Calculated properties

* Si(100) 2×1 with both atoms of every dimer bearing one H, etch step (*Si)SiCl3 + HCl(g) → *SiH + SiCl4(g) (HCl breaking the last Si-Si back bond; once the site has reacted with 2 HCl), surface area of 1.18 nm² per cell: transition-state theory on ωB97M-V//r²SCAN+rVV10 (remark: r2SCAN+rVV10 missed its lab check on barriers; a lower path may exist; other bonds change too) log10 of the rate per empty site in s⁻¹ for gas-phase reactant at 1 Torr crossing the barrier at 25 °C -36.2, log10 of the rate per empty site in s⁻¹ for gas-phase reactant at 1 Torr crossing the barrier at 250 °C -19.4, log10 of the rate per empty site in s⁻¹ for gas-phase reactant at 1 Torr crossing the barrier at 600 °C -10.3, log10 k (k in s⁻¹) at 25 °C, starting from the adsorbed state -30.0, log10 k (k in s⁻¹) at 250 °C, starting from the adsorbed state -12.2